Simulation summary

| compound | symmetry | case | functional | surface energy [J/m2] |
|---|---|---|---|---|
| RbClF | I4/mmm | (100) face, 7.9 Å film | hybrid DFT (HSE06) | 0.30 |